Simulation summary

HSE06 gives Mg4MnO5 in C2/m an electronic permittivity of 3.28, a refractive index of 1.81, a birefringence of 0.006, a reflectance below the gap of 0.083 and an electronic polarisability of 9.94 Å³ per formula unit.